| Compound | Space group | Case | Theory | Remark | Result |
|---|---|---|---|---|---|
| the reaction AlH(CH3)2* + TaI5* → AlH(CH3)2I* + TaI4* on Al-terminated Al3Ta(110) | - | - | optB88-vdW//rev-vdW-DF2 | this method puts whole depositions too far uphill | reaction energy (each species adsorbed separately) -1.08 eV |
| a-InGaZnO (In:Ga:Zn = 10:1:1) | - | O atom (bonded to 3 In at 1.99 to 2.16 Å), quenched sample no. 4, free of defects | LAK on r²SCAN geometries | such values missed their lab check; a learned potential made the glass; the sign means little, as η is near 1 | quadrupole coupling C_Q of ¹⁷O 3.93 MHz |
| Si2N2O on Si(001) | - | Si dangling bond (backed by three Si, a centre of the Pb family) near the interface, 0.8 Å into the Si from interface 1, total charge 0, reaction: Si-H + HF → Si-F + H2 | r²SCAN + transition-state theory with a kT/h prefactor | one path at one site in one model; an end point may not be fully relaxed; not checked against measurements | log10 of the zero-point-corrected forward rate per second (at 125 °C) 10.3; log10 of the zero-point-corrected forward rate per second (at 400 °C) 11.6; log10 of the zero-point-corrected reverse rate per second (at 125 °C) -2.7; log10 of the zero-point-corrected reverse rate per second (at 400 °C) 3.9 |
| Ir | Fm-3m | free-standing 0.45 nm diameter [110] nanowire, 3 atoms per repeat | r²SCAN | - | share of the bulk's bonds lost in the ideal cut (bonds of up to 3.27 Å) 56 %; share of undercoordinated atoms in the ideal cut 100 % |
| freestanding (001) film of orthorhombic TiO2 (brookite, space group Pbca) with a thickness of 6 cation layers | - | indexing cell 9.2 Å × 5.4 Å × 5.1 Å, NH3 uptake of 2 per 50 Å² per side | r²SCAN+rVV10 | the same calculation in HSE06 missed its lab check; sensitive to the arrangement of H; the k-mesh can miss a band edge | ionisation energy (from the bulk band edge, mean of both faces) 6.16 eV |
| gaseous GeH(OH)3⁺ | - | doublet, cation of: trihydroxygermane | ωB97X-D3(BJ) | - | zero-point energy 1.337 eV; lowest harmonic wavenumber 172 cm-1; highest harmonic wavenumber 3855 cm-1 |
| the gas-phase dissociative electron attachment e⁻ + Au(CNMe) → Au⁻ + CNMe | - | CNMe: methyl isocyanide | ωB97M-V//ωB97X-D3(BJ) | not checked against measurements | thermochemical threshold energy at 0 K -1.03 eV |
| copper (Cu) | Fm-3m, cubic | Rh_Cu-O_i pair, 2.06 Å pair in a 108-site cell, 4 host atoms common to both first shells, O–Cu coordination number 5 | r²SCAN | - | shortest O-Cu distance 1.92 Å |
| aqueous deprotonation reaction [Bi(OH)2(H2O)4]⁺ → [Bi(OH)3(H2O)] + H⁺ + 2 H2O | - | - | r²SCAN-D4/SMD//B3LYP-D4 with 12 explicit outer waters | the same calculation in ωB97M-V/SMD missed its lab check; the method's mean absolute error on like measurements is 2.6 log units | pKa at 25 °C 4.9 |
| the reaction Co(iPr-dad)2(g) + AlI3(g) + 2 H2(g) → CoAl(s) + 4 C2H4(g) + 4 HCN(g) + 3/2 I2(g) + 4 CH4(g) | - | iPr-dad: 1,4-diisopropyl-1,4-diazabutadiene | optB88-vdW//rev-vdW-DF2 | this method missed its lab check, putting depositions too far uphill | electronic reaction energy 7.68 eV; reaction free energy with each gas at 1 bar (200 °C) -0.20 eV; reaction free energy with each gas at 1 bar (300 °C) -1.71 eV; reaction free energy with each gas at 1 bar (400 °C) -3.20 eV |
| CH4* on Ru(10-15) | - | - | r²SCAN+rVV10//rev-vdW-DF2 | the same calculation in rev-vdW-DF2 missed its lab check on binding energies | harmonic free energy of adsorption at 10 Pa (200 °C) 0.48 eV; harmonic free energy of adsorption at 10 Pa (300 °C) 0.66 eV; harmonic free energy of adsorption at 10 Pa (400 °C) 0.84 eV |
| W_2 cluster on α-cristobalite SiO2(101) functionalized with Cl at 4.9 per nm² | - | without surface reaction | HSE06+D3(BJ)//r²SCAN+rVV10 | the same calculation in r2SCAN+rVV10 missed its lab check; rests on an intact structure that is metastable against reacting with the surface | energy of the heaped or upright form less the flat-lying form 0.14 eV |